{"formula": "RbMnFe2Cl8", "sg": "C2/m", "xc": "r2SCAN+U+rVV10", "formation energy from the elements [eV/atom]": -1.39}
{"formula": "Cs2InPu3O12", "sg": "C2/m", "xc": "r2SCAN+U", "shortest Pu–O bond length [angstrom]": 1.88, "shortest In–O bond length [angstrom]": 2.13, "shortest Cs–O bond length [angstrom]": 3.34}
{"formula": "Dy2AlGe2", "sg": "P4/mbm, no. 127", "xc": "DFT (r2SCAN)", "resistivity × MFP, worst axis [×10⁻¹⁶ Ω m²]": 31.2}
{"formula": "Fr3InBi2", "sg": "Ibam, no. 72", "xc": "r2SCAN+rVV10", "formation energy from the elements [eV/atom]": -0.48}
{"formula": "K3OI", "sg": "Pm-3m", "xc": "r2SCAN + SOC", "ΔSO [eV]": 0.029, "VB spin splitting [meV]": 0.00, "valence-band spin-splitting strength αv [eV Å]": 0.00, "CB spin splitting [meV]": 0.00, "spin-splitting parameter α of the conduction band [eV Å]": 0.00}
{"formula": "Ni5B2P", "sg": "I4/mcm, no. 140", "xc": "DFT (r2SCAN)", "hyperbolic bandwidth [eV]": 0.00, "mean ε2 over 800–2500 nm (interband only, no Drude term)": 35}
{"formula": "Zr6Co2Rh", "sg": "Immm, no. 71", "xc": "DFT (r2SCAN)", "plasma energy [eV]": 1.96, "√⟨v_F²⟩ [×10⁵ m/s]": 1.97, "ρλ [×10⁻¹⁶ Ω m²]": 27.3, "minimum plasma frequency [eV]": 1.66, "largest intraband plasma frequency [eV]": 2.29, "ρ0λ along the best axis [×10⁻¹⁶ Ω m²]": 21.5}
{"formula": "Sc6In3Al", "sg": "P21/m", "xc": "DFT (r2SCAN)", "formation energy from the elements [eV/atom]": -0.44}